{"compound": "C2Ge2Ta3Ti", "space_group": "P3m1", "method": "r²SCAN", "Ti–C nearest-neighbor distance [Å]": 2.16, "Ta–C nearest-neighbor distance [Å]": 2.19, "Ta–Ge nearest-neighbor distance [Å]": 2.70, "Ti–Ge nearest-neighbor distance [Å]": 2.70}
{"compound": "Fe2Na4O5", "space_group": "P2_1/c", "method": "r2SCAN+U", "Fe–O nearest-neighbor distance [Å]": 1.83, "Na–O nearest-neighbor distance [Å]": 2.24}
{"compound": "Ac2Rb3ScTe6", "space_group": "C2/m", "method": "r2SCAN+rVV10", "Sc–Te nearest-neighbor distance [Å]": 3.02, "Ac–Te nearest-neighbor distance [Å]": 3.32, "Rb–Te nearest-neighbor distance [Å]": 3.58}
{"compound": "HfIrPdSc", "space_group": "F-43m", "method": "r²SCAN", "Hf–Ir nearest-neighbor distance [Å]": 2.83, "Sc–Ir nearest-neighbor distance [Å]": 2.83, "Sc–Pd nearest-neighbor distance [Å]": 2.83}
{"compound": "UMn4P2", "space_group": "P42/mnm", "method": "r²SCAN", "Mn–P nearest-neighbor distance [Å]": 2.40, "U–P nearest-neighbor distance [Å]": 2.96}
{"compound": "Ge3S4Sr", "space_group": "Pm", "method": "r²SCAN", "Ge–S nearest-neighbor distance [Å]": 2.33, "Sr–S nearest-neighbor distance [Å]": 2.98}
{"compound": "BiGaMnO5", "space_group": "Pbam", "method": "r2SCAN+U", "Ga–O nearest-neighbor distance [Å]": 1.90, "Mn–O nearest-neighbor distance [Å]": 1.90, "Bi–O nearest-neighbor distance [Å]": 2.37}
{"compound": "Ba2CuSi", "space_group": "Amm2", "method": "r²SCAN", "Cu–Si nearest-neighbor distance [Å]": 2.30, "Ba–Cu nearest-neighbor distance [Å]": 3.29, "Ba–Si nearest-neighbor distance [Å]": 3.29}
{"compound": "BeF6InK", "space_group": "P2_1/m", "method": "r²SCAN", "Be–F nearest-neighbor distance [Å]": 1.53, "In–F nearest-neighbor distance [Å]": 2.13, "K–F nearest-neighbor distance [Å]": 2.72}
{"compound": "CdNaRbTe2", "space_group": "I-4m2", "method": "r2SCAN+rVV10", "Cd–Te nearest-neighbor distance [Å]": 2.94, "Na–Te nearest-neighbor distance [Å]": 2.94, "Rb–Te nearest-neighbor distance [Å]": 3.92}
{"compound": "AlSZr3", "space_group": "Cmcm", "method": "r²SCAN", "Zr–S nearest-neighbor distance [Å]": 2.46, "Zr–Al nearest-neighbor distance [Å]": 2.84}
{"compound": "CuMoPt6", "space_group": "P4/mmm", "method": "r²SCAN", "Mo–Pt nearest-neighbor distance [Å]": 2.73, "nearest-neighbour Pt–Pt distance [Å]": 2.73, "Pt–Cu nearest-neighbor distance [Å]": 2.77}
{"compound": "Br6Pb5S2", "space_group": "C2/m", "method": "r2SCAN+rVV10", "Pb–S nearest-neighbor distance [Å]": 2.71, "Pb–Br nearest-neighbor distance [Å]": 3.00}
{"compound": "CoTiZr", "space_group": "Imma", "method": "r²SCAN", "Ti–Co nearest-neighbor distance [Å]": 2.53, "Zr–Co nearest-neighbor distance [Å]": 2.74}
{"compound": "ScRuZn", "space_group": "I4mm", "method": "r²SCAN", "Ru–Zn nearest-neighbor distance [Å]": 2.64, "Sc–Zn nearest-neighbor distance [Å]": 2.74}
{"compound": "HfMoSn4", "space_group": "I4/mcm", "method": "r²SCAN", "Hf–Mo nearest-neighbor distance [Å]": 2.85, "Mo–Sn nearest-neighbor distance [Å]": 2.91}
{"compound": "Cl6HgRbY", "space_group": "P-31c", "method": "r2SCAN+rVV10", "Y–Cl nearest-neighbor distance [Å]": 2.65, "Hg–Cl nearest-neighbor distance [Å]": 2.68, "Rb–Cl nearest-neighbor distance [Å]": 3.24}
{"compound": "Ba4Mg2RhCu", "space_group": "P-6m2", "method": "r2SCAN+rVV10", "Mg–Cu nearest-neighbor distance [Å]": 2.68, "Mg–Rh nearest-neighbor distance [Å]": 2.68, "Ba–Mg nearest-neighbor distance [Å]": 3.43, "Ba–Rh nearest-neighbor distance [Å]": 3.43}
{"compound": "Al6PtSr", "space_group": "P4/mmm", "method": "r²SCAN", "Pt–Al nearest-neighbor distance [Å]": 2.57, "nearest-neighbour Al–Al distance [Å]": 2.59, "Sr–Al nearest-neighbor distance [Å]": 3.32}
{"compound": "C17H17BrO4", "space_group": "P-1", "method": "r2SCAN+rVV10", "C–H nearest-neighbor distance [Å]": 1.08, "C–O nearest-neighbor distance [Å]": 1.21, "nearest-neighbour C–C distance [Å]": 1.33, "C–Br nearest-neighbor distance [Å]": 1.90}
{"compound": "Sr2CuN", "space_group": "Cmcm", "method": "r²SCAN", "Sr–N nearest-neighbor distance [Å]": 2.57, "nearest-neighbour Cu–Cu distance [Å]": 2.75}
{"compound": "BaSrRhGe", "space_group": "R3m", "method": "r2SCAN+rVV10", "Rh–Ge nearest-neighbor distance [Å]": 2.50, "Sr–Ge nearest-neighbor distance [Å]": 3.21, "Ba–Rh nearest-neighbor distance [Å]": 3.30}
{"compound": "F3KSr", "space_group": "Pnma", "method": "r²SCAN", "Sr–F nearest-neighbor distance [Å]": 2.40, "K–F nearest-neighbor distance [Å]": 2.64}
{"compound": "Nb3InBi5", "space_group": "P6/mmm", "method": "r2SCAN+rVV10", "Nb–Bi nearest-neighbor distance [Å]": 2.90, "nearest-neighbour Nb–Nb distance [Å]": 2.90, "In–Bi nearest-neighbor distance [Å]": 3.86}